Computed values

AuSn (#191), keeping the CuSn lattice by DFT-HSE06 (remark: doubtful) → N(E) within ~0.2 eV of E_F 0.303 states/eV per atom
HfAg2 (P4/nmm), at 7.5 GPa by rev-vdW-DF2 → N(E) within ~0.2 eV of E_F 0.358 states/eV per atom
Zn2NiCu (#123) by rMS-RPBEl → N(E) within ~0.2 eV of E_F 0.385 states/eV per atom, average Fermi velocity 6.920 10⁵ m/s
CuIn2SnBi (#156) by rVV10 → N(E) within ~0.2 eV of E_F 0.569 states/eV per atom
Ag2Cu (#123) by optB86b-vdW → N(E) within ~0.2 eV of E_F 0.291 states/eV per atom
Y2CrN (R-3m), +1.5% biaxial strain in the (0001) plane by HSE12s → N(E) within ~0.2 eV of E_F 0.327 states/eV per atom, spin polarisation of the electronic states near the Fermi level 14.74 %, largest on-site spin moment 4.488 Bohr magnetons, elastic strain energy 5.409 meV atom⁻¹, mean in-plane stress σ_∥ (positive = tensile) 2.819 GPa
BaLa2Ag (#99) by WC → N(E) within ~0.2 eV of E_F 1.169 states/eV per atom, average Fermi velocity 3.019 10⁵ m/s
TiSnTe4 (#156), biaxial ε_∥ = -1.5%, (0001) plane by TM → N(E) within ~0.2 eV of E_F 0.461 states/eV per atom
NiAu2In (#123) by PBEsol+SOC → N(E) within ~0.2 eV of E_F 0.557 states/eV per atom
In3NAsSb (#156) by DFT-r2SCAN → N(E) within ~0.2 eV of E_F 0.157 states/eV per atom, ħω_p (directional average) 1.969 eV, in-plane Drude plasma frequency 2.295 eV, (ρλ)_avg over directions 74.83 10⁻¹⁶ Ω m², in-plane ρλ product 56.25 10⁻¹⁶ Ω m²
ordered CdSe0.8Te0.2 (#139) by DFT (LDA) → N(E) within ~0.2 eV of E_F 0.329 states/eV per atom
Hf2ZnN (#194) by SCAN+rVV10 → N(E) within ~0.2 eV of E_F 0.368 states/eV per atom
HfTa3N4 (Pmmm) by DFT-r2SCAN → N(E) within ~0.2 eV of E_F 0.384 states/eV per atom
Mo5W4 (P-3m1) by r2SCAN+SOC → N(E) within ~0.2 eV of E_F 0.487 states/eV per atom
In2GeS (#166) by DFT (LDA) → N(E) within ~0.2 eV of E_F 0.403 states/eV per atom, average Fermi velocity 8.541 10⁵ m/s
Zr2NiAu (P4mm) by revTPSS → N(E) within ~0.2 eV of E_F 0.679 states/eV per atom, average Fermi velocity 3.712 10⁵ m/s
Ru2Pt (#139) by vdW-DF-C09 → N(E) within ~0.2 eV of E_F 0.895 states/eV per atom, average Fermi velocity 5.369 10⁵ m/s
LaRhGe (#187) by DFT-PBEsol → N(E) within ~0.2 eV of E_F 0.843 states/eV per atom, average Fermi velocity 3.715 10⁵ m/s, Hill-averaged shear modulus G_H 12.00 GPa, Young's modulus E in the Hill approximation 34.63 GPa, single-crystal elastic constant C11 148.8 GPa, single-crystal elastic constant C12 142.9 GPa
TaW2Ru (#6) by DFT-r2SCAN → N(E) within ~0.2 eV of E_F 0.825 states/eV per atom, average Fermi velocity 4.102 10⁵ m/s, ħω_p (directional average) 5.756 eV, (ρλ)_avg over directions 8.043 10⁻¹⁶ Ω m²
Ru7Al2 (#164) by DFT-PBEsol → N(E) within ~0.2 eV of E_F 0.949 states/eV per atom, spin polarisation of the electronic states near the Fermi level -14.34 %, Hill-averaged shear modulus G_H 84.99 GPa, Young's modulus E in the Hill approximation 230.4 GPa, single-crystal elastic constant C11 441.4 GPa, single-crystal elastic constant C12 212.5 GPa
Au3AsTe4 (#121) by DFT (LDA) → N(E) within ~0.2 eV of E_F 0.469 states/eV per atom
AgYAl4 (#71) by WC → N(E) within ~0.2 eV of E_F 0.404 states/eV per atom
LuCuSi (#186), biaxial ε_∥ = +2%, (0001) plane by DFT-HSE06 → N(E) within ~0.2 eV of E_F 0.100 states/eV per atom, elastic strain energy 8.425 meV atom⁻¹, mean in-plane stress σ_∥ (positive = tensile) 3.895 GPa
Ta5Sn (Cmmm) by DFT-PBEsol → N(E) within ~0.2 eV of E_F 0.718 states/eV per atom, Hill-averaged shear modulus G_H 67.00 GPa, Young's modulus E in the Hill approximation 180.4 GPa, Voigt-Reuss-Hill Poisson ratio ν_VRH 0.346, speed of sound (longitudinal, polycrystalline) 4.267 km s⁻¹, polycrystalline transverse sound velocity 2.068 km s⁻¹